Within r2SCAN+U, WRb3F8 (space group #36) is found to have a Bader volume averaged over Rb sites of 25.2 Å^3, a Bader volume averaged over W sites of 9.4 Å^3 and a Bader volume averaged over F sites of 15.3 Å^3.

Ru4IrGa5 (space group P4/mmm) was studied in r²SCAN, where its ħω_p (intraband, unscreened) equals 6.63 eV, its minimum unscreened plasma energy over polarizations equals 5.87 eV, its lowest volume plasmon energy Ep equals 19.72 eV, its opaque-surface solar absorptance α_sol equals 39 %, its VLT (10 nm film) equals 42 % and its width of the hyperbolic region equals 0.00 eV.

Within r²SCAN, Ba2Mg12Si7 (space group P-3) is found to have a Bader partial charge averaged over Ba sites of 1.21 e, a Bader partial charge averaged over Mg sites of 1.52 e and a Bader partial charge averaged over Si sites of -2.95 e.

Within r2SCAN shifted to the HSE06 gap, LiTlBi2O6 (space group R3) is found to have a refractive index perpendicular to the c axis at 589 nm of 3.38 and a real part of the refractive index for E ∥ c at 589 nm of 3.37.

Within r²SCAN, Al4Ga3AuBa2 (space group #115) is found to have an imaginary dielectric function ε2 (interband only) at 3 eV of 18 and an imaginary dielectric function ε2 (interband only) at 5 eV of 5.4.

Within r2SCAN+rVV10, AuPb2I7 (space group #2) is found to have a Pb-site Vzz of 8.54 ×10²¹ V/m² and a lead electric field gradient (EFG) asymmetry parameter of 0.48.

AlPt2Sr2 (space group #43) was studied in r²SCAN, where its Bader volume averaged over Sr sites equals 19.6 Å^3, its Bader volume averaged over Pt sites equals 33.5 Å^3 and its Bader volume averaged over Al sites equals 14.3 Å^3.

Within r²SCAN, SnRh2Hf2 (space group #127) is found to have a Hf 5d PDOS at EF (states/eV/Hf atom) of 0.31, a Rh 4d PDOS at EF (states/eV/Rh atom) of 0.19, a Sn 5s PDOS at EF (states/eV/Sn atom) of 0.029 and a Sn 5p PDOS at EF (states/eV/Sn atom) of 0.12.

LiBS3 (space group #62) was studied in r²SCAN, where its theoretical Eg (direct) equals 1.67 eV.

Within r2SCAN+rVV10, Ba6P2SBr2 (space group #12) is found to have a mean atomic volume of 39 A^3/atom.

TiNiPdCu (space group I-4m2) was studied in r²SCAN, where its Ti-site Vzz equals -0.87 ×10²¹ V/m², its titanium electric field gradient (EFG) asymmetry parameter equals 0.00, its abs(CQ) for Ti equals 5.22 MHz, its highest zero-field quadrupole resonance frequency of the Ti nuclei equals 1.12 MHz, its Ni-site Vzz equals 1.42 ×10²¹ V/m² and its nickel electric field gradient (EFG) asymmetry parameter equals 0.00.

Ga8Ag2Pt (space group #12) was studied in r²SCAN, where its (ρλ)_max (worst transport axis) equals 20.0 ×10⁻¹⁶ Ω m².